Calculated properties

crystal & symmetry & system & method & remark & result \\
\hline
oxygen vacancy in amorphous In–Ga–Zn–O (In:Ga:Zn = 3:1:1) & - & sample #3, 168 atoms & HISS & a learned potential made the glass; not checked against measurements; the highest saddle's energy is only estimated & E$_m$ (long-range, from the deepest site), q = +2 1.66 eV \\
Ga-Zn-O in the amorphous phase (Ga:Zn at. ratio 5:1) & - & O atom (of a hydroxyl; neighbours Zn at 1.98 Å (which has 5 O), Ga at 2.11 Å (5 O), Ga at 2.18 Å (5 O); H at 0.969 Å; 0.97 Å from the defect) at interstitial H (charge +1; as a hydroxyl; nearest metals Ga at 2.4 Å, Zn at 2.4 Å, Ga at 2.6 Å, Ga at 3.1 Å and Ga at 3.2 Å) & LAK ΔSCF on r²SCAN geometries & a learned potential made the glass; without the cell's charged background, about 0.2 eV higher per unit of positive charge & ΔBE(O 1s) relative to the O mean in the defect-free film 1.53 eV \\
aqueous [Mn(HO2)(H2O)5]⁺ & - & octahedral, sextet, ligand bound by 1 O, protonated at O; ligand, in any protonation state: peroxide & ωB97M-V/SMD//B3LYP-D4 with no outer waters & - & IAO net charge q(Mn) 1.45 e; IAO-derived net charge of bound HO$_2$ -0.77 e; average IAO charge per water ligand 0.07 e; net atomic charge of the most positive H from IAO population analysis 0.433 e; spin density condensed to the manganese atom 4.79 \\
w-BN with a 180° domain wall on (21$\bar{3}$0) & - & kinked IDB*, kink spacing 2½ cells, migrating by kink motion & r²SCAN+rVV10 & not checked against measurements; small changes of the gap are unreliable & calculated E$_g$ (of a single domain, on the supercell's k-mesh) 5.74 eV; calculated E$_g$ (with the walls, on the supercell's k-mesh) 5.78 eV; VBM shift relative to a single domain -0.01 eV; ΔE$_{CBM}$ (vs. single domain) 0.02 eV \\
Hf(NMe2)4 on the clean Rh(111) surface & - & 1.01 intact molecules per nm² & vdW-DF2 & - & shortest Hf-Rh bond length between adsorbate and surface 2.90 Å \\
wurtzite aluminum nitride & P6$_3$mc & Zr$_{Al}$ defect & r²SCAN & - & distance between Zr and its nearest neighbor N in the 0 charge state 2.06 Å; magnitude of the Zr displacement from its lattice site for defect charge 0 0.23 Å; distance between Zr and its nearest neighbor N in the -1 charge state 2.15 Å; magnitude of the Zr displacement from its lattice site for defect charge -1 0.38 Å \\
amorphous In-Ga oxide (In:Ga = 3:1) & - & O atom (neighbours Ga at 1.90 Å (which has 3 O), Ga at 2.14 Å (4 O), In at 2.19 Å (6 O), In at 2.37 Å (6 O); 2.61 Å from the defect) at an O vacancy (charge 0; the missing O was bonded to 1 In and 2 Ga; nearest metals Ga at 1.6 Å, Ga at 1.9 Å, In at 2.0 Å, Ga at 3.2 Å and In at 3.2 Å) & HSE06 ΔSCF on r²SCAN geometries & not checked against measurements; a learned potential made the glass & ΔBE(O 1s) relative to the O mean in the defect-free film -0.05 eV \\
the gas-phase ion-pair formation e⁻ + WEtF5 → WF5⁻ + C2H5⁺ + e⁻ & - & - & B2GP-PLYP-D3(BJ)//ωB97X-D3(BJ) & not checked against measurements & thermochemical threshold E$_{th}$(0 K) 7.79 eV \\
a-InGaZnO (In:Ga:Zn = 2:1:1) & - & O atom (neighbours In at 2.08 Å (which has 5 O), In at 2.11 Å (6 O), In at 2.14 Å (5 O)), quenched, defect-free, sample ID 1, 1 eV broadening applied, energy calibrant: measured ZnO peak & r²SCAN with a full core hole & such values missed their lab check; a learned potential made the glass & oxygen K-edge XAS onset (0.25 Mb cross-section threshold) 531.54 eV; O K-edge XAS intensity-weighted average energy (IWAE, 528–548 eV) 538.50 eV; O K-edge XANES peak energy (peak 1 of 2) 533.1 eV; E$_{peak}$ (O K-edge XAS, 2nd of 2 peaks) 540.2 eV \\
the gas-phase ion-pair formation e⁻ + ZrCpCl2 → ZrCpCl⁺ + Cl⁻ + e⁻ & - & - & B2GP-PLYP-D3(BJ)//ωB97X-D3(BJ) & not checked against measurements & thermochemical threshold E$_{th}$(0 K) 7.97 eV \\
reaction Ru(dmbd)* → Ru(CH3C(CH)C(CH2)CH3)* + H* on Ru/Si-terminated CsCl-type RuSi(110) & - & dmbd: 2,3-dimethylbutadiene & r²SCAN+rVV10//rev-vdW-DF2 & this method puts whole depositions too far uphill & reaction energy for separately adsorbed reactants and products 0.66 eV \\
Re (single atom) / free-standing pristine 1L 1H-WSe$_2$ & - & adsorbed state, relaxed & r²SCAN+rVV10 & this method missed its lab check & magnitude of z relative to the sheet midplane 2.49 Å \\